* ThAs2 (Pnma): r²SCAN+rVV10 plasmonic FOM (−Re ε/Im ε) at 1064 nm 0.00, R at 1064 nm 48 %, visible light transmittance of a film 10 nm thick 17 %, ΔR between polarizations at 1064 nm 16 points